First-principles data

Crystal & Symmetry & Case & Theory & Remark & Result \\
\hline
Sr2CuWO6 & I4/m & +1.5% biaxial strain in the (100) plane, other dimensions held & CHGNet 0.3.0 (machine-learned potential) & - & strain energy E$_{s}$ 4.105 meV atom⁻¹; average in-plane stress (tensile positive) 3.235 GPa \\
PNO2F6 & C2/m & +2% biaxial strain in the (001) plane & MACE-MPA-0+D3(BJ) (machine-learned potential) & - & strain energy E$_{s}$ 0.495 meV atom⁻¹; average in-plane stress (tensile positive) 0.283 GPa \\
AgAlO$_{2}$ (silver aluminum oxide) & P6$_{3}$/mmc & +2.4% biaxial strain in the (11-20) plane & PET-OMAD-S (machine-learned potential) & - & strain energy E$_{s}$ 15.22 meV atom⁻¹; average in-plane stress (tensile positive) 8.804 GPa \\
K$_{4}$Pt$_{2}$Te$_{3}$Se & Cm & -0.8% biaxial strain in the (100) plane & MACE-MPA-0 (machine-learned potential) & - & strain energy E$_{s}$ 0.746 meV atom⁻¹; average in-plane stress (tensile positive) -0.463 GPa \\
Ba$_{3}$SrGe$_{2}$O$_{8}$ & Amm2 & +3% shear strain between [100] and [010] & r2SCAN & - & strain energy E$_{s}$ 2.298 meV atom⁻¹; tangential stress 1.701 GPa \\
CrFe3Te4 & P-43m & -3% biaxial strain in the (001) plane & CHGNet 0.3.0 (machine-learned potential) & - & strain energy E$_{s}$ 8.460 meV atom⁻¹; average in-plane stress (tensile positive) -2.072 GPa \\
gamma′-TiCo$_{3}$ & - & -3% biaxial strain in the (110) plane & MEAM (force field) & - & strain energy E$_{s}$ 24.14 meV atom⁻¹; average in-plane stress (tensile positive) -11.26 GPa \\
monoclinic magnesium tungsten oxide & - & -0.5% uniaxial strain along [010] & r2SCAN & - & strain energy E$_{s}$ 0.196 meV atom⁻¹; uniaxial stress σ (positive in tension) -0.917 GPa \\
kyanite (Al$_{2}$SiO$_{5}$) & P$\bar{1}$ & -1% biaxial strain in the (001) plane & rigid-ion Morse (force field) & doubtful: a label or description may not fit the structure that was computed & strain energy E$_{s}$ 2.026 meV atom⁻¹; average in-plane stress (tensile positive) -3.634 GPa \\
Sc3IrO6 & R-3 & -0.5% biaxial strain in the (0001) plane & PBEsol & - & strain energy E$_{s}$ 0.395 meV atom⁻¹; average in-plane stress (tensile positive) -0.989 GPa \\
orthorhombic SiSe2 & Ibam & -1.5% biaxial strain in the (001) plane & r2SCAN+D3(BJ) & - & strain energy E$_{s}$ 1.240 meV atom⁻¹; average in-plane stress (tensile positive) -0.443 GPa \\
ZrO$_{2}$ (zirconium oxide) & Pca2$_{1}$ & +3% biaxial strain in the (010) plane, other dimensions held & PET-MAD-S 1.6 (machine-learned potential) & - & strain energy E$_{s}$ 24.19 meV atom⁻¹; average in-plane stress (tensile positive) 9.671 GPa \\